Q: What does r2SCAN meta-GGA give for Mn₂ZnN (manganese zinc nitride) [C2/m, monoclinic]?
A: The formation enthalpy is -0.38 eV/atom.

Q: What does r2SCAN meta-GGA give for intermetallic AcNiZn [P6̄m2, hexagonal]?
A: The formation enthalpy is -0.29 eV/atom.

Q: What does r²SCAN+rVV10 give for SnNb₄Se₈ (tin niobium selenide) [C2/m, monoclinic]?
A: The formation enthalpy is -0.93 eV/atom.

Q: What does r2SCAN meta-GGA give for scandium sesquiselenide [Immm, orthorhombic]?
A: The formation enthalpy is -1.94 eV/atom.